reaction MoHCp(CO)3(g) + 5 O2(g) → Mo(s) + 5 CO2(g) + 3 CO(g) + 3 H2(g) | optB88-vdW//rev-vdW-DF2 (remark: this method missed its lab check, putting depositions too far uphill) | electronic reaction energy: -17.65 eV | reaction free energy with each gas at 1 bar (200 °C): -21.10 eV | reaction free energy with each gas at 1 bar (300 °C): -21.73 eV | reaction free energy with each gas at 1 bar (400 °C): -22.36 eV
the reaction Ru(cymene)(chd)(g) + 43/2 O2(g) → Ru(s) + 16 CO2(g) + 11 H2O(g), chd: 1,3-cyclohexadiene, cymene: p-cymene | RPBE//rev-vdW-DF2 (remark: this method missed its lab check, putting depositions too far uphill) | electronic reaction energy: -87.55 eV | reaction free energy with each gas at 1 bar (200 °C): -89.88 eV | reaction free energy with each gas at 1 bar (300 °C): -90.47 eV | reaction free energy with each gas at 1 bar (400 °C): -91.06 eV